Calculated properties

At the rVV10 level, NbReS3Se (space group P3m1) shows a formation energy per atom of -0.72 eV per atom.

At the r2SCAN meta-GGA level, W3Zr3Ge2Si (space group No. 189) shows a formation energy per atom of -0.49 eV per atom.